Computed values

Within DFT-r2SCAN, an In atom (bonded to 6 O; to 5 O without the defect; 3.46 Å from the defect) at an O vacancy (charge 0; the missing O was bonded to 1 In and 2 Zn; nearest metals Zn at 1.7 Å, In at 1.8 Å, Zn at 2.4 Å, In at 3.5 Å and In at 3.5 Å) in amorphous In-Zn oxide (In:Zn = 2:1) (remark: not checked against measurements; a learned potential made the glass; includes a lasting rearrangement of the glass; with the core hole its sign may differ) is found to have an In 1s binding energy shift in the initial-state approximation, relative to the In mean in the pristine film of 0.34 eV and an initial-state In 1s core-level shift (CLS) from the same atom's binding energy in the pristine structure of -0.08 eV.
An In atom (bonded to 5 O; to 6 O without the defect; 2.80 Å from the defect) at an O vacancy (charge 0; the missing O was bonded to 3 In; nearest metals In at 1.5 Å, In at 1.9 Å, In at 2.7 Å, In at 2.8 Å and Zn at 2.9 Å) in non-crystalline In-Zn oxide of metal composition In:Zn = 5:1 was studied in DFT-r2SCAN (remark: not checked against measurements; a learned potential made the glass; with the core hole its sign may differ), where its In 1s binding energy shift in the initial-state approximation, relative to the In mean in the pristine film equals 0.62 eV and its initial-state In 1s core-level shift (CLS) from the same atom's binding energy in the pristine structure equals 0.66 eV.